Computed values

Formula  Space group  System  Method  Remark  Energy of formation [eV]
triclinic Pt2Ru3La8  No. 2  neutral ruthenium vacancy (6-fold site), 26-atom cell, from the pure elements  r2SCAN+SOC  doubtful: it includes the strain energy of another functional's geometry  0.53